1. Ni3Pd3Ge2Si [#189]: DFT (r2SCAN) volume 13.1 A^3/atom
2. CaNpTcO6 [#163]: DFT (r2SCAN) effective hole mass parallel to the ab plane 2.2 m0, mh* (∥ c) 3.5 m0
3. ZrNiAuIn [#216]: DFT (r2SCAN) per-atom electron population of the occupied In(5s) states 1.2, barycentre of the filled part of the In 5s band referenced to the Fermi energy -6.71 eV, per-atom electron population of the occupied In(5p) states 2.6, barycentre of the filled part of the In 5p band referenced to the Fermi energy -3.43 eV
4. Ru2CrSn [Fm-3m]: DFT (r2SCAN) density of states at the Fermi energy 0.039 per eV per atom